First-principles data

Calculations on the reaction Hf-O + NH3 → Hf-NH2 + H-O of one molecule with one Hf-O bond in amorphous Hf2Si2O5N2 (at one 2.02 Å bond picked for a low transition state, with the attacked Hf bonded to 6 O, and the leaving O to 2 Hf at an angle of 104° to the bond) with r²SCAN+rVV10 (remark: not checked against measurements; a learned potential made the glass; other bonds change too; the search is unsure in glasses with a metal; includes a lasting rearrangement of the glass) yield a reactant complex energy with respect to the isolated molecule and the empty glass of -0.52 eV.
Calculations on the reaction Ge-Se + CH3OH → Ge-OCH3 + H-Se of one molecule with one Ge-Se bond in vitreous GeSe (at one 2.41 Å bond picked for a low transition state and for a low product, with the attacked Ge bonded to 1 Se and 3 Ge, and the leaving Se to 2 Ge at an angle of 113° to the bond) with r²SCAN+rVV10 (remark: not checked against measurements; a learned potential made the glass) yield a reactant complex energy with respect to the isolated molecule and the empty glass of -0.77 eV.